Computed values

* Mn3CuAl4 (Pmmm), (001) in-plane biaxial strain of +2.4%: r2SCAN density of states within about 0.2 eV of the Fermi level 0.528 states/eV per atom, spin polarisation near the Fermi level -35.99 %, largest spin moment on one atom 2.976 μB
* NbSnSSe3 (Cm): rev-vdW-DF2 density of states within about 0.2 eV of the Fermi level 0.402 states/eV per atom
* Sc4SiSe3 (Cmmm): optB88-vdW density of states within about 0.2 eV of the Fermi level 0.467 states/eV per atom
* AgInSn (C2/m), +2% uniaxial strain along [001]: r2SCAN density of states within about 0.2 eV of the Fermi level 0.438 states/eV per atom
* V6CrGe (Pm-3), under 3 GPa pressure: PBEsol density of states within about 0.2 eV of the Fermi level 0.812 states/eV per atom
* CePt2Zn3 (P6/mmm), (0001) in-plane biaxial strain of -3%: PBEsol (remark: doubtful) density of states within about 0.2 eV of the Fermi level 1.164 states/eV per atom, largest spin moment on one atom 0.013 μB
* Eu2MgZnAl6 (C222), (100) in-plane biaxial strain of -1.5%: HISS density of states within about 0.2 eV of the Fermi level 0.221 states/eV per atom, spin polarisation near the Fermi level -2.32 %, largest spin moment on one atom 6.992 μB, energy relative to the unstrained cell 4.412 meV/atom, mean in-plane stress, positive in tension -2.175 GPa
* CaLaGaGe (Amm2): PBEsol density of states within about 0.2 eV of the Fermi level 0.500 states/eV per atom, mean Fermi velocity 3.089 10⁵ m/s, shear modulus (Hill average) 34.37 GPa, Young's modulus (Hill average) 85.56 GPa, Poisson's ratio (Hill average) 0.245, longitudinal speed of sound in a polycrystal 4.415 km/s